PBEsol on r2SCAN geometries run on orthorhombic TiSi₂ (space group No. 63), Ge-for-Ti substitution, rich limits set by the pure elements or spontaneous vacancies, ignoring other compounds (remark: not checked against measurements) finished: solution energy (Ti-rich, Ge from bulk Ge) = 4.85 eV, solution energy (Si-rich, Ge from bulk Ge) = 2.83 eV